First-principles data

[DFT (r2SCAN)] HfNi3Ge2 [P6_3/mmc], neutral germanium antisite on the nickel site (Ge_Ni) (11-fold site), supercell of 36 atoms: mean outward shift of the defect site's first shell of neighbours = 0.030 Å, largest shift of a host atom = 0.273 Å